Simulation summary

In2PAs in #115 | PBEsol | ρ: 5.202 g/cc | mean nearest-neighbour distance: 2.577 Å | a-axis lattice constant: 4.232 Å | c: 5.980 Å | avg. NN distance at the In site (4 neighbors): 2.591 Å
Sr3SiSe in P3m1, at 4 GPa | PBE+D3(BJ) | CBM effective mass: 0.26 m₀